DFT results

Compound & Symmetry & Theory & Formation energy [eV/atom] \\
\hline
HgCdTeSe & R3m & r2SCAN+rVV10 & -0.4 \\
Ni$_{2}$CrB$_{4}$ & #71 & r2SCAN & -0.3 \\